Calculated properties

HSEsol predicts that Cu substituting for Ru in Ru3Pt [P63/mmc] (1 in 18) has a density of states within about 0.4 eV of the Fermi energy of 0.747 states/eV per atom.
hybrid DFT (HSE06) predicts that a Se-on-Cl substitution (Se_Cl) in a sheet of ZnCaAsCl (1 in every 8 substituted) has a computed largest energy gap near the Fermi level of 1.637 eV and a computed E_gap (HOMO-LUMO) of 0.000 eV.
GAM predicts that a (100)-oriented film of BiSnIn (around 9 Å in thickness) (remark: doubtful) has a density of states within about 0.2 eV of the Fermi energy of 0.530 states/eV per atom.
hybrid DFT (HSE06) predicts that an As-on-Te substitution (As_Te) (4-fold site) in InAuTe2 [P21] (1 in every 16 substituted) has a computed largest energy gap near the Fermi level of 0.352 eV and a computed E_gap (HOMO-LUMO) of 0.000 eV.
DFT-LDA predicts that AlGa4P3As2 [R3m] (remark: doubtful: it includes the strain energy of another functional's geometry) has a ΔH_f of -0.40 eV per atom.
DFT (PBEsol) gives Ni substituting for Mg in MgVO3 [Cmcm] (1 in 6) (remark: doubtful: the moment doesn't fit the electron count, so bands are partly filled on this k-mesh) a total magnetic moment per cell of 6.755 μ_B and a largest atomic spin magnetic moment of 1.153 μ_B.
HISS gives a Mo4W2Ta2Ti(100) slab [C2/m] (6.4-Å-thick slab) (remark: doubtful: it includes the strain energy of another functional's geometry) a γ_surf of 3.63 J/m2.
DFT (r2SCAN) gives an In-on-Al substitution (In_Al) in Al2NiO4 [I41/amd] (1 in every 8 substituted) (remark: doubtful: the run may have ended in a false, metastable or unconverged electronic or spin state) an energy of substitution of 3.12 eV.
DFT (r2SCAN) gives neutral Cd on the Mg site (Cd_Mg) (site 2 of 2) in CdMgS2 [P3m1] (calculated in a cell of 32 atoms) an average outward displacement of the defect's nearest neighbors of 0.080 Å and a maximum host-atom displacement of 0.101 Å.
HISS gives the (0001) surface of Nb4Rh [R-3m] (13.8 Å film) a density of states within about 0.2 eV of the Fermi energy of 0.584 states/eV per atom.
DFT (r2SCAN) gives Hf substituting for Nb (site 2 of 2) in Ti2WNb2C5 [R3m] (1 in 8) an a of 3.115 Å, a c-axis lattice parameter of 38.16 Å, a mean distance between the dopant and its 6 nearest neighbours of 2.249 Å and a relative variation of the volume per atom of 0.593 %.
r2SCAN+rVV10+SOC predicts that a Ge-on-Sn substitution (Ge_Sn) (site 1 of 3) in Sn6V6La [P6/mmm] (1 in every 18 substituted) has a density of states within about 0.4 eV of the Fermi energy of 0.595 states/eV per atom.
WC predicts that Co3RhAs4P4 [P1] (remark: doubtful: it includes the strain energy of another functional's geometry) has a ΔH_f of -0.53 eV per atom.
DFT (r2SCAN) predicts that Al3CuRuCo [I4/mmm] has a cell volume per atom of 12.5 Å³ per atom.
DFT (r2SCAN) predicts that neutral Ge on the Cu site (Ge_Cu) (site 1 of 3) in Cu5Ge [Cmmm] (calculated in a cell of 36 atoms) has an average outward displacement of the defect's nearest neighbors of 0.038 Å and a maximum host-atom displacement of 0.111 Å.
rev-vdW-DF2 predicts that a neutral vacancy on the Au sublattice (V_Au) in Al3AuY3Si2 [P31m] (54-atom supercell, referenced to the pure elements) (remark: doubtful: it includes the strain energy of another functional's geometry) has an energy of formation of 1.29 eV.
DFT (r2SCAN) predicts that a Sn2Ni4Sr(101) slab [I4/mcm] (10.9-Å-thick slab) has a work function of 3.63 eV.
DFT (r2SCAN) gives a (100)-oriented film of CaK2Br4 (~12 Å thick, indexed on the ordered crystal's axes, outermost Br replaced by Cl) a computed bandgap of 5.08 eV.
DFT (r2SCAN) predicts that the (100) surface of Rb2AgBiCl6 [I4/m] (11.0 Å film) has a computed E_g (direct) of 2.330 eV.
DFT (r2SCAN) predicts that a Cu2SiSe3(100) slab [Cmc21] (17.2-Å-thick slab) has an ionization potential (IP) of 4.91 eV.
PBEsol+DMFT predicts that a Co-on-Ni substitution (Co_Ni) (site 2 of 3) in Ni6PtFe7 [P4/mmm] (16.7% Co substitution) has a largest long-lived d-shell local moment in the paramagnetic state of 2.263 μ_B and a maximum instantaneous local moment of a d shell of 2.613 μ_B.
DFT (PBEsol) gives Y2S2Te [Immm] an incompressibility of 50 GPa.
DFT (PBEsol) gives a GaPd2Ba(10-10) slab [R-3m] (7.6-Å-thick slab) (remark: doubtful) a density of states within about 0.2 eV of the Fermi energy of 0.662 states/eV per atom.
revTPSS gives a Mo-on-Fe substitution (Mo_Fe) in FeV3Nb2 [R-3m] (1 in every 4 substituted) (remark: doubtful: it includes the strain energy of another functional's geometry) an energy of substitution of 0.20 eV.
SG4 gives a V2NiSe4(010) slab [C2/m] (5.0-Å-thick slab) a work function of 4.97 eV.
DFT (r2SCAN) gives an Au-on-Cu substitution (Au_Cu) in Al4Cu2Co [C2/m] (1 in every 10 substituted) an energy of substitution of -0.27 eV.
hybrid DFT (HSE06) predicts that neutral H at an interstitial site (H_i) in Ca4LiB3N6 [Im-3m] (28-atom supercell, referenced to the pure elements) (remark: doubtful: it includes the strain energy of another functional's geometry) has an energy of formation of 1.85 eV.
DFT (PBEsol) gives the (11-20) surface of Mg4IrPtIn2 [P-6m2] (9.2 Å film) (remark: doubtful) a density of states within about 0.2 eV of the Fermi energy of 0.515 states/eV per atom.
DFT (r2SCAN) predicts that a C-on-P substitution (C_P) in RhCaP [P213] (1 in every 8 substituted) has a density of states within about 0.4 eV of the Fermi energy of 0.353 states/eV per atom.
As measured, SnSe2 (P-3m1) has a band gap of 1.0 eV. rev-vdW-DF2 predicts that CdI2-type SnSe2 has a computed largest energy gap near the Fermi level of 0.292 eV and a computed E_gap (HOMO-LUMO) of 0.292 eV.
DFT (PBEsol) gives Hg4MgSTe2Se2 [Pm] an energy relative to the composition-weighted average of MgHg4SSe4 and MgHg4STe4 in their R3m forms of 6.253 meV per atom.
hybrid DFT (HSE06) gives a Cu-on-Mg substitution (Cu_Mg) in double perovskite La2MgGeO6 (1 in every 4 substituted) a computed E_gap (HOMO-LUMO) of 3.079 eV, a total magnetic moment per cell of 1 μ_B and a largest atomic spin magnetic moment of 0.793 μ_B.